According to r²SCAN, hexagonal Ce$_3$CuGeS$_7$(10$\bar{1}$0) surface (space group P6$_3$) (S-terminated, with S and Ce beneath) has a slab IP (E$_{vac}$ minus highest occupied eigenvalue) of 4.59 eV and an isotropic part of the surface stress tensor (positive for tension) of 0.8 N/m.